First-principles data

We ran r2SCAN on Sc5Si6 (P2/m) and found that its length of lattice vector a is 3.701 angstrom, its cell parameter along the b axis is 3.942 angstrom and its unit-cell edge length c is 13.52 angstrom. When the point defect Sb(Te) (6-fold site) in Rb2SnTe5 (Fmmm) (1 out of 20) is calculated with r2SCAN (remark: doubtful: the k-mesh, or the interpolation on it, may be too coarse), the length of lattice vector a is 12.36 angstrom and the cell parameter along the b axis is 12.73 angstrom. When ZnInF6 (R-3) is calculated with r2SCAN, the length of lattice vector a is 5.166 angstrom, the unit-cell edge length c is 13.89 angstrom, the ρ is 4.566 g/cm^3, the mean nearest-neighbour (NN) spacing is 1.948 angstrom and the shortest interatomic contact is 1.931 angstrom. When TaNb2 (Cmmm) is calculated with r2SCAN, the length of lattice vector a is 4.673 angstrom, the cell parameter along the b axis is 14.01 angstrom, the unit-cell edge length c is 3.306 angstrom, the ρ is 11.25 g/cm^3, the mean nearest-neighbour (NN) spacing is 2.848 angstrom and the shortest interatomic contact is 2.838 angstrom. We ran r2SCAN on Ca4Mg3H14 (P31m) and found that its length of lattice vector a is 6.206 angstrom and its unit-cell edge length c is 6.862 angstrom. We ran r2SCAN on As substituting for P (next to 2 Pd and 2 Si) in PdSi2P3 (Imm2) (1 in 15) and found that its length of lattice vector a is 3.547 angstrom, its cell parameter along the b axis is 11.34 angstrom, its unit-cell edge length c is 5.509 angstrom, its average nearest-neighbor distance at the 4-coordinate dopant site is 2.404 angstrom and its change in average atomic volume is 0.776 %. When Ti2WMoSe8 (Imm2) is calculated with r2SCAN+D3(BJ), the length of lattice vector a is 3.382 angstrom, the cell parameter along the b axis is 25.71 angstrom and the unit-cell edge length c is 5.859 angstrom. When BaMg2Au3 (P4/mmm) is calculated with r2SCAN, the length of lattice vector a is 3.455 angstrom, the unit-cell edge length c is 10.83 angstrom, the ρ is 9.980 g/cm^3, the mean nearest-neighbour (NN) spacing is 2.940 angstrom and the average bond length from Ba to its 14 closest atoms is 3.502 angstrom. We ran r2SCAN on PtPdNi2Ge4 (Pm) and found that its length of lattice vector a is 5.514 angstrom, its cell parameter along the b axis is 3.556 angstrom, its unit-cell edge length c is 6.048 angstrom, its ρ is 9.933 g/cm^3, its mean nearest-neighbour (NN) spacing is 2.394 angstrom and its β (conventional cell) is 90.19 degrees. We ran r2SCAN on Bi substituting for Zn in Tl2ZnSnSe4 (I-42m) (1 in 4) and found that its length of lattice vector a is 8.212 angstrom, its unit-cell edge length c is 6.784 angstrom, its average nearest-neighbor distance at the 4-coordinate dopant site is 2.840 angstrom and its change in average atomic volume is 3.131 %. We ran r2SCAN on Cl substituting for P in TaCo2P2 (P-3m1) (1 in 12) and found that its length of lattice vector a is 3.591 angstrom, its unit-cell edge length c is 5.839 angstrom, its average nearest-neighbor distance at the 4-coordinate dopant site is 2.202 angstrom and its change in average atomic volume is 0.661 %. We ran PBEsol on a (010)-oriented slab of CaMg5Sn6 (~14 Å slab cut parallel to the {110} planes of the tetragonal parent structure) and found that its length of lattice vector a is 4.600 angstrom, its cell parameter along the b axis is 9.719 angstrom, its mean nearest-neighbour (NN) spacing is 3.100 angstrom and its thickness d from the bottommost to the topmost atom is 12.00 angstrom. We ran r2SCAN on CaYPd6 (P4/mmm) and found that its length of lattice vector a is 4.099 angstrom and its unit-cell edge length c is 8.172 angstrom. When Al2B4N5As (R3) is calculated with HSE06, the length of lattice vector a is 4.977 angstrom and the unit-cell edge length c is 15.13 angstrom. We ran PBEsol on Pd substituting for Ni (site 3 of 3) in ScNi7 (P-6m2) (1 in 21) and found that its length of lattice vector a is 5.073 angstrom, its unit-cell edge length c is 4.113 angstrom, its average nearest-neighbor distance at the 12-coordinate dopant site is 2.577 angstrom and its change in average atomic volume is 1.784 %. We ran r2SCAN on Fe substituting for Ge in LiNbO3-type ZnGeO3 (R3c) (1 in 8) and found that its length of lattice vector a is 5.020 angstrom, its unit-cell edge length c is 13.11 angstrom, its average nearest-neighbor distance at the 6-coordinate dopant site is 1.955 angstrom and its change in average atomic volume is 0.575 %. We ran r2SCAN on the point defect Hg(Ga) (site 3 of 4) in Ga2PAs (R3) (12.5% Hg doping) and found that its length of lattice vector a is 9.627 angstrom, its unit-cell edge length c is 11.95 angstrom, its average nearest-neighbor distance at the 4-coordinate dopant site is 2.597 angstrom and its change in average atomic volume is 1.994 %. When the point defect Ge(Bi) (8-fold site) in MgLa3Bi5 (P6_3/mcm) (1 out of 20) is calculated with r2SCAN, the length of lattice vector a is 9.804 angstrom, the unit-cell edge length c is 6.583 angstrom, the average nearest-neighbor distance at the 8-coordinate dopant site is 3.328 angstrom and the change in average atomic volume is -1.131 %. When the point defect Co(Ru) (site 4 of 9) in Ru9Ir5 (P3m1) (11.1% Co doping) is calculated with r2SCAN, the length of lattice vector a is 2.708 angstrom, the unit-cell edge length c is 30.01 angstrom, the average nearest-neighbor distance at the 12-coordinate dopant site is 2.640 angstrom and the change in average atomic volume is -1.036 %. When a (10-10)-oriented slab of Ta2W9Mo (≈8-Å-thick layer, film plane {211} in the underlying cubic frame) is calculated with PBEsol, the length of lattice vector a is 4.474 angstrom, the cell parameter along the b axis is 11.00 angstrom, the mean nearest-neighbour (NN) spacing is 2.606 angstrom and the thickness d from the bottommost to the topmost atom is 6.325 angstrom. We ran r2SCAN on the point defect Li(Mg) (13-fold site) in Mg6YAg4 (P-6m2) (1 out of 18) and found that its length of lattice vector a is 8.539 angstrom, its unit-cell edge length c is 3.681 angstrom, its average nearest-neighbor distance at the 13-coordinate dopant site is 3.188 angstrom and its change in average atomic volume is -0.236 %. When the point defect As(Si) in wurtz-stannite Cu2CdSiSe4 (1 out of 4) is calculated with r2SCAN, the length of lattice vector a is 8.045 angstrom, the cell parameter along the b axis is 6.863 angstrom, the unit-cell edge length c is 6.604 angstrom, the average nearest-neighbor distance at the 4-coordinate dopant site is 2.512 angstrom and the change in average atomic volume is 1.694 %. We ran HSE06 on Li3TaSSe3 (R3m) and found that its length of lattice vector a is 8.710 angstrom and its unit-cell edge length c is 11.08 angstrom. We ran PBEsol on the point defect Ni(Co) in D019 WCo3 (P6_3/mmc) (1 out of 18) and found that its length of lattice vector a is 5.050 angstrom, its unit-cell edge length c is 4.046 angstrom, its average nearest-neighbor distance at the 12-coordinate dopant site is 2.512 angstrom and its change in average atomic volume is 0.129 %. When Hg6S2Se3Te (P-4m2) is calculated with r2SCAN, the length of lattice vector a is 4.380 angstrom and the unit-cell edge length c is 18.38 angstrom. When LaPS (Pnma) is calculated with r2SCAN, the length of lattice vector a is 5.733 angstrom, the cell parameter along the b axis is 5.625 angstrom, the unit-cell edge length c is 17.34 angstrom, the ρ is 4.798 g/cm^3, the mean nearest-neighbour (NN) spacing is 2.671 angstrom and the average bond length from S to its 5 closest atoms is 2.941 angstrom. When the point defect Al(Si) in Fe5Ga2Si (I4/mmm) (1 out of 4) is calculated with PBEsol, the length of lattice vector a is 3.947 angstrom, the unit-cell edge length c is 11.27 angstrom, the average nearest-neighbor distance at the 8-coordinate dopant site is 2.425 angstrom and the change in average atomic volume is 0.583 %. When CaZn2P2 (P-3m1) is calculated with r2SCAN, the length of lattice vector a is 4.012 angstrom, the unit-cell edge length c is 6.819 angstrom, the ρ is 4.066 g/cm^3, the mean nearest-neighbour (NN) spacing is 2.524 angstrom and the shortest interatomic contact is 2.421 angstrom. In the lab, it shows a = 4.038, c = 6.836 Å (CaAl2Si2 type, X-ray diffraction). We ran r2SCAN on Y2S3 (Pnma) and found that its length of lattice vector a is 10.64 angstrom, its cell parameter along the b axis is 3.872 angstrom and its unit-cell edge length c is 10.51 angstrom. We ran HSE06 on ZnMoO4 (P2_1/c) and found that its length of lattice vector a is 6.014 angstrom, its cell parameter along the b axis is 10.24 angstrom, its unit-cell edge length c is 11.86 angstrom, its ρ is 2.376 g/cm^3, its mean nearest-neighbour (NN) spacing is 1.777 angstrom and its β (conventional cell) is 120.4 degrees. Measurements on ZnMoO4 (P-1) find a density of 4.34 g/cm³. We ran r2SCAN on NbNiSi2 (P4/nmm) and found that its length of lattice vector a is 3.556 angstrom, its unit-cell edge length c is 8.681 angstrom, its ρ is 6.287 g/cm^3, its mean nearest-neighbour (NN) spacing is 2.442 angstrom and its average bond length from Ni to its 8 closest atoms is 2.404 angstrom. When TaW4S8Se2 (Cm) is calculated with r2SCAN+D3(BJ), the length of lattice vector a is 12.54 angstrom, the cell parameter along the b axis is 3.234 angstrom, the unit-cell edge length c is 14.42 angstrom, the ρ is 7.879 g/cm^3, the mean nearest-neighbour (NN) spacing is 2.422 angstrom and the β (conventional cell) is 106.4 degrees.